Calculated properties

With r²SCAN+rVV10, we obtain for FeBi2F8 (C2/m) an electron effective mass of 1.22 m_0. With SCC-DFTB+LJ (tight binding), we obtain for C24H28N2O4 (C2/c, monoclinic) (pressure: 1 GPa) a calculated energy gap of 2.0 eV. With GGA-PBEsol, we obtain for ordered Mg0.125Cd0.875Se0.125Te0.875 (Pmm2, orthorhombic) a cell volume per atom of 33 Å³ per atom. With GGA-PBEsol, we obtain for CuMnRbTe2 (I-4m2, tetragonal) a max. atomic spin moment ms of 4.057 Bohr magnetons.